Hf2ZrRh in P4/mmm, #123 / HSE06 hybrid DFT (remark: doubtful) / avg. Fermi velocity v_F 3.819 10⁵ m/s
HfRhCuSi2 in I-4m2, #119 / DFT (PBEsol) / electron-phonon resistivity at 300 K 31 μΩ-cm
KAuCl2 in P63/mmc, #194 / HISS+SOC / calculated band gap E_g 5.4 eV
Cs2NaIrCl6 in Fm-3m, #225, uniaxial strain ε = +0.8% along [110] / r2SCAN meta-GGA / mass density 4.184 g/cm³ / avg. NN distance r_NN 2.666 angstrom / minimum first-shell coordination distance d_min of Cs 3.644 angstrom / maximum distance from Cs to its first-shell neighbors 3.681 angstrom / strain averaged over the two transverse directions -0.208 %
Cu2GeS2Se in Imm2, #44, (001) biaxial strain, ε = -0.5% / MACE-MPA-0 (machine-learned potential) / volume per atom 20 Å^3/atom
MnTiNbAu in P4mm, #99 / PET-OMat-S (machine-learned potential) / C44 62.96 GPa / isotropic Poisson ratio (VRH) 0.331 / longitudinal acoustic velocity (polycrystalline average) 4.521 km s⁻¹ / aggregate shear-wave velocity V_S 2.275 km s⁻¹ / elastic Debye temperature θ_D 298.9 K
ZrTe in P63mc, #186 / DFT (PBEsol) (remark: without LO-TO splitting) / highest-frequency Γ mode without LO–TO splitting 256 cm^-1
NaAgO2 in C2/c, #15 / r2SCAN meta-GGA / formation energy per atom -0.7 eV/atom
ordered Al0.25In0.75N in Pm-3m, #221 / HSE06 hybrid DFT / calculated E_g^dir 2.713 eV
MgLaGe2 in P4/mmm, #123, cell parameters taken from MgLaSn2 / MACE-MPA-0 (machine-learned potential) (remark: without LO-TO splitting) / highest-frequency Γ mode without LO–TO splitting 168 cm^-1
LaYAgZn in F-43m, #216 / r2SCAN meta-GGA / volume per atom 25 Å^3/atom
HfTe2 in P-3m1, #164, under 1 GPa / HSE06+D3(BJ) / volume per atom 27 Å^3/atom